gas-phase dissociative ionization e⁻ + BEtCl → BCl + C2H5⁺ + 2 e⁻ / PBE0-D3(BJ)//ωB97X-D3(BJ) (remark: not checked against measurements) / 0 K thermochemical limit for the reaction: 11.02 eV
NiAl(110) surface carrying 26.0 adsorbed oxygen atoms per nm², with no adsorbates beforehand, simulation cell with a 0.92 nm² cross-section parallel to the surface / r2SCAN+rVV10 (remark: a rebuilt layer, which a real surface needn't reach) / initial mean Bader charge of surface Al later bonded to 4 added O: 1.51 e / average Bader charge on surface Al atoms with 4 added O, after surface modification: 2.57 e